Calculated properties

Task: estimate the GGA-PBEsol result for the (31-42) surface of Hf12N13 (R-3).
Answer: surface energy 1.68 J/m²

Q: What does r²SCAN give for Ta3FeCo8 (C2/m)?
A: The volume is 12.0 Å³ per atom.